First-principles data

Formula & Symmetry & Case & Method & Remark & Result & experiment \\
\hline
rhombohedral BiFeO3 & R3c & -3% biaxial strain in the (0001) plane & GGA-PBE & not the ground state & density of states N(E) averaged over approximately E_F ± 0.2 eV 0.608 states/eV per atom; spin polarisation near the Fermi level -57.07 %; maximum local spin moment 2.948 Bohr magnetons; mean in-plane stress (negative in compression) -6.850 GPa & unstrained BiFeO3 (R3c): ordered moment = 3.75 μB (for Fe) \\
orthorhombic Ag4 Al1 Cu3 & Pmm2 & - & LDA & - & V/N 14 Å³/atom & - \\
tetragonal Bi2 Cl1 O4 Y1 & P4/mmm & biaxial ε_∥ = +1.5%, (110) plane & GGA-PBEsol & without LO-TO splitting & ω_max(Γ) 526 cm-1 & - \\
tetragonal Bi1 I1 Na1 Y1 & P4/mmm & using the NaLaBiI cell parameters & GGA-PBE & - & mean NN distance 3.291 Å; average distance from the Y site to its 6 nearest neighbors 3.309 Å & - \\
orthorhombic As1 Bi1 Ga1 In1 & Pmm2 & - & PET-OMAD-S (machine-learned potential) & - & lowest optical-branch frequency at the BZ center (negative for an imaginary mode) 37.71 cm-1 & - \\
orthorhombic Rh1 Ru11 & Pmm2 & - & GGA-PBE & - & mass density 12.21 g/cm3; mean NN distance 2.646 Å; cell parameter a 2.722 Å; lattice constant b 12.88 Å; lattice parameter c 4.713 Å; average distance from the Rh site to its 12 nearest neighbors 2.700 Å & - \\
Ti3Ta2Al11 & P4mm & - & PET-MAD-S 1.6 (machine-learned potential) & - & ΔH_f -0.4 eV/atom & - \\
rhombohedral Co1 Mn1 S1 Se1 & R3m & - & GGA-PBEsol & - & density of states N(E) averaged over approximately E_F ± 0.4 eV 0.669 states/eV per atom; spin polarisation near the Fermi level -15.52 %; maximum local spin moment 3.426 Bohr magnetons & - \\
InGaAl4P6 & C222 & +1.5% uniaxial strain along [010], other dimensions held & WC & - & calculated smallest direct gap 1.441 eV & - \\
orthorhombic O4 Si1 Ti1 & Pmma & biaxial ε_∥ = +1.5%, (001) plane & GGA-PBE & - & V/N 21 Å³/atom & - \\
trigonal S1 Se2 V2 & P-3m1 & - & LDA (VWN) & - & calculated band gap 0.0 eV & - \\
trigonal C1 Hf1 N1 V1 & P3m1 & - & LAK & - & calculated band gap 0.0 eV & - \\
orthorhombic In1 Mo2 Te8 Zr2 & Imm2 & - & GGA-PBEsol & - & net magnetic moment μ 0.0 μ_B/atom & - \\
cubic Ba1 Nb2 O6 Sr1 & Fm-3m & biaxial ε_∥ = +1.5%, (001) plane & CHGNet 0.3.0 (machine-learned potential) & - & E(ε) − E(0) 5.092 meV per atom; mean in-plane stress (negative in compression) 4.154 GPa & - \\
rhombohedral Cr1 F12 Hf1 Zr2 & R-3m & biaxial ε_∥ = +3.6%, (0001) plane & GGA-PBEsol & - & V/N 18 Å³/atom & - \\
rhombohedral Mg1 O2 Zn1 & R3m & biaxial ε_∥ = -1.2%, (0001) plane & r2SCAN+D3(BJ)-ATM & - & V/N 12 Å³/atom & - \\
cubic Si1 Sn1 & Pm-3m & - & r²SCAN & - & V/N 21 Å³/atom & - \\
monoclinic Ge1 Ni1 Pt3 Si3 & Pm & - & MACE-MPA-0 (machine-learned potential) & - & lowest optical-branch frequency at the BZ center (negative for an imaginary mode) 49.88 cm-1 & - \\
tetragonal perovskite BaTiO3 & - & biaxial ε_∥ = -0.75%, (001) plane & rigid-ion Morse (force field) & doubtful & E(ε) − E(0) 0.965 meV per atom; mean in-plane stress (negative in compression) -1.625 GPa & - \\
CoPt2PdSi4 & Pm & -2% biaxial strain in the (100) plane & PET-OMat-S (machine-learned potential) & - & V/N 14 Å³/atom & - \\
hexagonal Br1 F1 Sr1 & P63/mmc & - & GGA-PBE & - & V/N 24 Å³/atom & - \\
InBPSb & R3m & at 6 GPa & PBE+D3(BJ) & - & lowest optical-branch frequency at the BZ center (negative for an imaginary mode) 58.54 cm-1 & - \\
Al3NP2 & P3m1 & +1.5% biaxial strain in the (0001) plane & r²SCAN & - & V/N 17 Å³/atom & - \\
monoclinic Bi4 La1 Li6 Y1 & P2/m & - & SevenNet-0+D3(BJ) (machine-learned potential) & without LO-TO splitting & ω_max(Γ) 337 cm-1 & - \\